DFT results

Sc<sub>2</sub>AgIn (Fm-3m) / HISS / density of states within about 0.2 eV of the Fermi level: 0.454 states/eV per atom / mean Fermi velocity: 4.395 10⁵ m/s
Sc<sub>3</sub>Se<sub>2</sub>S (Immm) / BLYP / density of states within about 0.2 eV of the Fermi level: 0.565 states/eV per atom
In5AsSb4 (R3m) / AM05 / density of states within about 0.2 eV of the Fermi level: 0.048 states/eV per atom
HfVSnS<sub>6</sub> (R3) / vdW-DF2 / density of states within about 0.2 eV of the Fermi level: 0.317 states/eV per atom